DFT results

Task: estimate the LDA result for PZT 50/50 (Pmm2) (ε_biax = +2.4% in the (010) plane) (remark: doubtful).
Answer: electron effective mass 0.47 m_e

Q: What does LAK give for aluminum vanadate (Cmmm)?
A: The electron effective mass is 1.00 m_e.

Task: estimate the PBE result for ordered PbS0.2Se0.8 (Immm) (remark: doubtful).
Answer: electron effective mass 0.14 m_e

Task: estimate the PBE+D3(BJ) result for W2SSe3 (P-3m1).
Answer: electron effective mass 0.50 m_e